{"compound": "rhombohedral Li7N2H", "space_group": "R-3m", "system": "element: Li, temperature: 600, vacancies: 2", "method": "PET-MAD, by classical dynamics", "log₁₀ D*(Li) (value or upper bound, 600 K, 2% Li vacancies, uMLIP MD) [cm²/s]": -5.40, "base-10 logarithm of the lithium ion conductivity (or its upper limit) at 600 K with 2% vacancies on the lithium sublattice from molecular dynamics using a universal machine-learning potential [S/cm]": 0.17}